Simulation summary

Within r2SCAN with semicore states, an O atom (bonded to 2 In and 1 Zn at 1.96 to 2.14 Å) in non-crystalline In–Ga–Zn oxide with [In]:[Ga]:[Zn] = 2:1:3 (undefected host, quenched structure no. 3) (remark: such values missed their lab check; a learned potential made the glass) is found to have a quadrupole coupling C_Q of ¹⁷O of -3.59 MHz.
Within LAK on r2SCAN geometries, an O atom (bonded to 1 Ga and 2 Zn; 2.50 Å from the defect) at an O vacancy (charge +2; the missing O was bonded to 1 In and 3 Zn; nearest metals Zn at 2.0 Å, Zn at 2.5 Å, In at 2.5 Å, Zn at 2.9 Å and Zn at 3.2 Å) in amorphous InGaZnO4 with a low mass density of 4.75 g cm⁻³ (remark: such values missed their lab check; a learned potential made the glass) is found to have a quadrupole coupling C_Q of ¹⁷O of 4.14 MHz.
An O atom (bonded to 2 Ga and 1 Zn; 2.94 Å from the defect) at interstitial H (charge +1; as a hydroxyl; nearest metals Ga at 2.4 Å, Zn at 2.6 Å, Zn at 2.6 Å, Ga at 2.8 Å and Zn at 3.1 Å) in amorphous In-Ga-Zn oxide (In:Ga:Zn = 1:3:6) was studied in HSE06 on r2SCAN geometries (remark: such values missed their lab check; a learned potential made the glass), where its quadrupole coupling C_Q of ¹⁷O equals 4.45 MHz.
Within LAK on r2SCAN geometries, an O atom (bonded to 1 In and 2 Ga; 3.19 Å from the defect) at interstitial H (charge -1; as H on metal; nearest metals Ga at 1.7 Å, In at 1.8 Å, Ga at 2.7 Å, In at 3.1 Å and Ga at 3.3 Å) in amorphous In-Ga-O with In:Ga = 1:1 (remark: such values missed their lab check; a learned potential made the glass; usually not the lowest form at this charge; includes a lasting rearrangement of the glass) is found to have a quadrupole coupling C_Q of ¹⁷O of 5.36 MHz.